* SnGe3O8 (No. 12), vanadium at the germanium position (site 2 of 2), site fraction 1/9: HSE06 hybrid DFT calculated largest Eg near the Fermi energy 3.389 eV, calculated occupied-unoccupied gap 3.389 eV, total magnetic moment per cell 1 μB, highest spin magnetic moment among all atomic sites 0.866 μB
* Mo2SSe2Te, antimony at the tellurium position in a sheet, 12.5% Sb substitution: N12-SX calculated largest Eg near the Fermi energy 1.083 eV, calculated occupied-unoccupied gap 0.614 eV, total magnetic moment per cell 1 μB, highest spin magnetic moment among all atomic sites 0.277 μB
* Al4P2AsSb (No. 82), neutral aluminum-on-arsenic antisite, 40-atom supercell: MN15-L calculated largest Eg near the Fermi energy 0.544 eV, calculated occupied-unoccupied gap 0.418 eV
* MgZnGa4O8 (R3m), neutral Ga vacancy (6-fold site), 56-atom cell: DD-r2SCANH (remark: doubtful) calculated largest Eg near the Fermi energy 2.027 eV, calculated occupied-unoccupied gap 2.027 eV; vs experimental value: undoped Zn0.5Mg0.5Ga2O4 (alloy, spinel, Fd-3m): optical gap = 4.75 eV (single crystal, pseudo-direct, optical absorption)
* RbCdInCl6 (No. 149), neutral interstitial chlorine, 27-atom supercell: HSE06 hybrid DFT calculated largest Eg near the Fermi energy 2.398 eV, calculated occupied-unoccupied gap 2.398 eV, total magnetic moment per cell 1 μB, highest spin magnetic moment among all atomic sites 0.651 μB
* CsVI3 (No. 194): HSE06 hybrid DFT (remark: not the ground state) calculated largest Eg near the Fermi energy 3.409 eV, calculated occupied-unoccupied gap 3.409 eV, highest spin magnetic moment among all atomic sites 2.817 μB; vs experimental value: ordered moment = 1.64 μB (CsNiCl3 type, for V, neutron diffraction)
* Rb2PoBr6 (I4/m), neutral Br vacancy (3-fold site), 36-atom cell: CAM-B3LYP (remark: doubtful) calculated largest Eg near the Fermi energy 4.381 eV
* Rb4HCl2Br (No. 10), neutral vacant chlorine site (site 1 of 2), 32-atom supercell: WC calculated largest Eg near the Fermi energy 2.178 eV, calculated occupied-unoccupied gap 0.425 eV
* orthorhombic calcium hafnate (No. 62), sulfur at the oxygen position (next to 2 Ca and 2 Hf), site fraction 1/24: HISS calculated largest Eg near the Fermi energy 6.014 eV, calculated occupied-unoccupied gap 6.014 eV
* Sc3InAl3N7 (No. 8), neutral interstitial oxygen atom, 42-atom supercell: r2SCAN+D3(BJ) calculated largest Eg near the Fermi energy 2.158 eV, calculated occupied-unoccupied gap 2.158 eV
* TaVO5 (Pmc21), neutral Ta vacancy, 28-atom cell: GW (G0W0@r2SCAN) (remark: doubtful) calculated largest Eg near the Fermi energy 0.975 eV, calculated occupied-unoccupied gap 0.975 eV
* Ga6P3As2Sb (No. 8), germanium at the arsenic position (site 2 of 2), site fraction 1/6: r2SCAN+D3(BJ) calculated largest Eg near the Fermi energy 0.621 eV, calculated occupied-unoccupied gap 0.000 eV